Zn(IO3)2 (P21) / HSE06 / min[E_CB2(k) − E_CB1(k)] for k near the CBM (HSE06, up to 5 eV) 0.10 eV
hexagonal LuGaO3 (P63cm) / HSE06 / min[E_CB2(k) − E_CB1(k)] for k near the CBM (HSE06, up to 5 eV) 1.13 eV
olivine Mg2GeO4 / HSE06 / min[E_CB2(k) − E_CB1(k)] for k near the CBM (HSE06, up to 5 eV) 1.52 eV
cubic Y3InO6 (Ia-3), carriers: electrons / HSE06 / min[E_CB2(k) − E_CB1(k)] for k near the CBM (HSE06, up to 5 eV) 2.32 eV
4H-SiC (P63mc) / HSE06 / min[E_CB2(k) − E_CB1(k)] for k near the CBM (HSE06, up to 5 eV) 0.10 eV
nordenskiöldine (CaSn(BO3)2) / HSE06 / min[E_CB2(k) − E_CB1(k)] for k near the CBM (HSE06, up to 5 eV) 2.70 eV
cubic Ba3WO6 (Fm-3m) / HSE06 / min[E_CB2(k) − E_CB1(k)] for k near the CBM (HSE06, up to 5 eV) 1.14 eV